When Li2NaBi (Fm-3m) is calculated with LDA, the lowest Γ-point phonon frequency excluding acoustic modes (imaginary reported as negative) is 132.2 cm^-1.
When monoclinic InSc3O6 (indium scandium oxide) (Cm, No. 8) (with the lattice vectors of InGa3O6) is calculated with PBE, the average electron effective mass is 0.57 m_e.
When hexagonal MoVS4 (molybdenum vanadium sulfide) (P-6m2, No. 187) is calculated with vdW-DF-cx, the total magnetic moment per atom is 0.12 μB per atom.
When tetragonal Tl5Sb4Bi (I-4m2, No. 119) is calculated with r²SCAN+SOC (remark: doubtful: it includes the strain energy of another functional's geometry), the E_form is 0.09 eV/atom.
When tetragonal BaSrTiHfO6 (I-4, No. 82) (-2% (110) biaxial strain) is calculated with PET-MAD-S 1.6 (machine-learned potential), the E_strained − E_unstrained is 12.94 meV atom⁻¹ and the half-trace of the in-plane stress tensor (compression negative) is -8.118 GPa.
We ran EAM (force field) on L11 NiCu (R-3m) (-1.2% biaxial strain in the (0001) plane) and found that its E_strained − E_unstrained is 3.652 meV atom⁻¹ and its half-trace of the in-plane stress tensor (compression negative) is -4.461 GPa.
When orthorhombic ordered VS1.5Te0.5 (Imm2, No. 44) (with the lattice vectors of Mo2S3Te) is calculated with PBE+D3(BJ), the total magnetic moment per atom is 0.25 μB per atom.
We ran GFN1-xTB (tight binding) on tetragonal Ga4P2AsSb (P-42m, No. 111) and found that its elastic constant C44 is 36.73 GPa, its νH is 0.297, its empirically predicted hardness HV is 4.487 GPa, its polycrystalline longitudinal elastic wave velocity vl is 4.741 km s⁻¹, its isotropic aggregate VS is 2.546 km s⁻¹ and its elastic Debye temperature θD is 292.1 K.